First-principles data

| Crystal | Space group | Case | Theory | Remark | Result |
|---|---|---|---|---|---|
| TiSi2 | Fddd | Ag migration by the vacancy mechanism, on Ti's site, paired with a vacancy of Ti, axes a < b < c | r2SCAN | - | Bader charge on Ag at the saddle point -0.36 e; transition-state silver magnetic moment 0.0 μ_B; relaxation volume at the saddle point 10.2 Å3; d_min(Ag-Si) at the TS 2.49 Å; d_min(Ag-Ti) at the TS 2.99 Å |
| Ag_i in amorphous TiN | - | atom relaxed after insertion at the largest voids, unweighted mean over sites | r2SCAN | a learned potential made the glass | Bader charge of Ag at the transition state of the easiest hop -0.44 e; Bader atomic volume of Ag at the saddle point of the lowest-barrier jump 20.7 Å3; on-site magnetic moment of silver at the saddle point of the lowest-activation-energy hop 0.0 μ_B; nearest-neighbor distance of Ag at the saddle point of the lowest-barrier hop 2.28 Å |
| cubic tantalum carbide (TaC) | #225 | Ag diffusing by the vacancy mechanism, substitutional on the C site, paired with V_C | r2SCAN | - | Bader charge on Ag at the saddle point -0.70 e; transition-state silver magnetic moment 0.0 μ_B; relaxation volume at the saddle point 18.4 Å3; d_min(Ag-C) at the TS 2.11 Å; d_min(Ag-Ta) at the TS 2.47 Å |
| Ag atom occupying an Mo site in amorphous MoN | - | unweighted average over sites | r2SCAN | a learned potential made the glass | net atomic charge of Ag from Bader analysis 0.24 e; volume of the Bader basin of Ag 15.3 Å3; magnetic moment on Ag 0.0 μ_B; nearest-neighbor distance of Ag 2.21 Å |
| an extra Ag atom in amorphous Cu50Ta50 | - | relaxed from the largest voids, mean over sites | r2SCAN | a learned potential made the glass | Ag Bader charge at the local minimum -0.57 e; Bader volume of Ag at rest 17.3 Å3; magnetic moment of Ag at its equilibrium site 0.0 μ_B; shortest interatomic distance from Ag after relaxation 2.55 Å |
| one Ag atom on a perfect, vacancy-free 1T-HfS2 ML sheet (freestanding) | - | at the site where it adsorbs | r²SCAN+rVV10 | - | net atomic charge of Ag from Bader analysis 0.55 e; shortest Ag–S interatomic distance 2.55 Å; shortest Ag–Hf interatomic distance 3.05 Å |
| Ta4N5 | I4/m | Ag migration by the interstitial mechanism | r2SCAN | - | Bader charge on Ag at the saddle point 0.53 e; transition-state silver magnetic moment 0.0 μ_B; relaxation volume at the saddle point 19.3 Å3; d_min(Ag-N) at the TS 2.12 Å |
| Ag_i in amorphous W2N | - | atom relaxed after insertion at the largest voids, unweighted mean over sites | r2SCAN | a learned potential made the glass | Bader charge of Ag at the transition state of the easiest hop 0.00 e; Bader atomic volume of Ag at the saddle point of the lowest-barrier jump 16.4 Å3; on-site magnetic moment of silver at the saddle point of the lowest-activation-energy hop 0.0 μ_B; nearest-neighbor distance of Ag at the saddle point of the lowest-barrier hop 2.20 Å |
| cubic aluminum (Al) | #225 | silver on an aluminum site at a coherent twin boundary (CTB) on (111) | r²SCAN (VASP) | - | Bader charge of Ag at the site nearest the fault plane -1.2 e; closest silver–aluminum contact at the position nearest the plane of the fault 2.831 Å; Ag off-site displacement (site nearest the fault plane) 0.00 Å; Bader charge of Ag far from the fault -1.2 e; shortest Ag–Al bond length far from the fault 2.828 Å; off-site shift Δr(Ag) at a site remote from the fault 0.00 Å |
| Ag_i in amorphous Cu50Zr50 | - | atom relaxed after insertion at the largest voids, unweighted mean over sites | r2SCAN | a learned potential made the glass | Bader charge of Ag at the transition state of the easiest hop -0.98 e; Bader atomic volume of Ag at the saddle point of the lowest-barrier jump 21.9 Å3; on-site magnetic moment of silver at the saddle point of the lowest-activation-energy hop 0.0 μ_B; nearest-neighbor distance of Ag at the saddle point of the lowest-barrier hop 2.54 Å |
| β-silicon nitride | - | Ag in an interstitial position (Ag_i), charge -1, atom: Ag with 5 Si at 2.51 to 3.08 Å and 9 N at 2.52 to 2.97 Å, part of the defect | r2SCAN | - | Ag Bader charge q (ground state) -0.47 e |
| hexagonal tantalum disilicide (TaSi2) | #180 | Ag diffusing by the vacancy mechanism, substitutional on the Si site, paired with V_Si | r2SCAN | - | Bader charge on Ag at the saddle point -0.58 e; transition-state silver magnetic moment 0.0 μ_B; relaxation volume at the saddle point 8.1 Å3; d_min(Ag-Si) at the TS 2.52 Å; d_min(Ag-Ta) at the TS 2.71 Å |
| Ag atom occupying an Ta site in amorphous Ta50Si20N30 | - | unweighted average over sites | r2SCAN | a learned potential made the glass | net atomic charge of Ag from Bader analysis -0.10 e; volume of the Bader basin of Ag 16.9 Å3; magnetic moment on Ag 0.0 μ_B; nearest-neighbor distance of Ag 2.35 Å |
| one Ag atom on free-standing monolayer 1H-MoSe2 with a vacancy of one Mo and three of its Se neighbours (cut from the upper face) | - | where it lands from below | r²SCAN+rVV10 | - | net atomic charge of Ag from Bader analysis 0.16 e; Hirshfeld spin moment of Ag 0.03 μ_B; total magnetisation 1 μ_B; shortest Ag–Se interatomic distance 2.74 Å; shortest Ag–Mo interatomic distance 2.79 Å |
| one Ag atom on free-standing monolayer 1H-WS2 with a vacancy of one W and three of its S neighbours (cut from the upper face) | - | where it lands from above | r²SCAN+rVV10 | - | net atomic charge of Ag from Bader analysis 0.20 e; Hirshfeld spin moment of Ag 0.02 μ_B; total magnetisation 1 μ_B; shortest Ag–S interatomic distance 2.54 Å; shortest Ag–W interatomic distance 2.74 Å |
| Ag single atom on defective free-standing 1H-WSe2 monolayer with a four-atom vacancy (1 W + 3 neighbouring Se) cut from the upper side | - | adsorbed from above | r²SCAN+rVV10 | - | net atomic charge of Ag from Bader analysis 0.10 e; Hirshfeld spin moment of Ag 0.01 μ_B; total magnetisation 1 μ_B; shortest Ag–Se interatomic distance 2.67 Å; shortest Ag–W interatomic distance 2.73 Å |
| orthorhombic molybdenum mononitride (MoN) | #62 | Ag diffusing by the vacancy mechanism, Mo-site substitution plus Mo vacancy, b < c < a cell convention | r2SCAN | a structure wasn't relaxed in its final electronic state | net atomic charge of Ag from Bader analysis, lowest-energy state 0.59 e; Ag magnetic moment in the lowest-energy configuration 0.0 μ_B; ground-state relaxation volume 0.2 Å3; minimum Ag-N distance in the ground state 2.15 Å; minimum Ag-Mo distance in the ground state 2.71 Å |
| Ag_i in amorphous As2Se3 | - | charge state 0, averaged over the lowest-energy site in each cell | r2SCAN | a learned potential made the glass; charge or spin leaves the guest in some cells; the guest binds to a flaw of the glass in some cells | net atomic charge of Ag from Bader analysis 0.34 e; total magnetisation 1 μ_B |
| cubic scandium trialuminide (Al3Sc) | #221 | Ag diffusing by the vacancy mechanism, substitutional on the Al site, paired with V_Al | r2SCAN | - | Bader charge on Ag at the saddle point -1.27 e; transition-state silver magnetic moment 0.0 μ_B; relaxation volume at the saddle point 4.9 Å3; d_min(Ag-Al) at the TS 2.82 Å; d_min(Ag-Sc) at the TS 2.93 Å |
| hexagonal titanium diboride (TiB2) | #191 | Ti-site Ag (Ag_Ti) | r2SCAN | - | q_Bader(Ag) 0.31 e; magnetic moment on the Ag atom 0.0 μ_B; defect relaxation volume 5.3 Å3; d_min(Ag-B) 2.43 Å; d_min(Ag-Ti) 3.02 Å |
| cubic hafnium nitride (HfN) | #225 | Ag diffusing by the vacancy mechanism, substitutional on the Hf site, paired with V_Hf | r2SCAN | - | Bader charge on Ag at the saddle point 0.35 e; transition-state silver magnetic moment 0.0 μ_B; relaxation volume at the saddle point 6.8 Å3; d_min(Ag-N) at the TS 2.19 Å; d_min(Ag-Hf) at the TS 2.66 Å |